First-principles data

We ran PBEsol ΔSCF on r2SCAN+rVV10 geometries on a surface Si atom (bonded to 3 Si, and to N of the adsorbate; 0.4 Å below the adsorbate-free surface's top heavy atom; one of 2 alike) beside intact adsorbed ZrCp(NMe2)3 on bare Si(100) p(2×2) surface with tilted dimers (adsorbed at an areal density of 0.85/nm²) (remark: its lab check passed, but had no case like this; partly dissociated, with a bond stretched by over 18%) and found that its Si 2p3/2 core ionization energy (relative to the vacuum level of the surface with no adsorbate, calibrated using one experimental peak) is 104.75 eV and its silicon 2p3/2 core-electron binding energy shift (ΔCEBE) from the same level in the substrate is 0.41 eV.
When a surface Si atom (bonded to 3 O, and to N of the adsorbate; 1.4 Å below the adsorbate-free surface's top heavy atom) beside reacted HNCO (turned into CH2NO2 (with OH from the slab, on Si)) on α-cristobalite SiO2(101) with 4.9 single silanols per nm² (coverage 0.61 per nm²) is calculated with PBEsol ΔSCF on r2SCAN+rVV10 geometries (remark: its lab check passed, but had no case like this; other products may be lower), the Si 2p3/2 core ionization energy (relative to the vacuum level of the surface with no adsorbate, calibrated using one experimental peak) is 108.42 eV and the silicon 2p3/2 core-electron binding energy shift (ΔCEBE) from the same level in the substrate is 0.02 eV.